Calculated properties

r2SCAN+rVV10 predicts that triethylaluminium adsorbed on a full inhibitor layer of butanethiol (bound by BuSH → C4H9S* + ½ H2; 5.9 per nm²), less one molecule per cell, on clean (110) surface of molybdenum (1.54 nm² cell) has a closest Al···H contact, Al of the molecule to H of an inhibitor of 2.30 Å, a z(Al, precursor) − z(top heavy atom, undisturbed layer) of 2.4 Å and a total Bader charge of the adsorbed molecule of 0.01 e.